Compound	System	Theory	Remark	Calculated E_g (thin slab with surface states, after the step, any gaseous product desorbed) [eV]
amorphous Si3N4 with 4.3 F and 4.3 NH per nm²	etch step (*N)3SiF + HF(g) + HF(g) → (*N)2SiF2 + *NH + HF(g) (HF breaking the Si-N back bond, with a second HF as the proton's relay), at the Si that starts bonded to F at 1.58, N at 1.73, N at 1.77 and N at 1.80 Å, whose 1.80 Å bond breaks, 1.16 nm² cell	r2SCAN+rVV10	its edge-sharing tetrahedra may be unusually reactive; one patch of a glass that a learned potential made; one site of one small amorphous model; the surface is metastable, as it has a lower form	4.18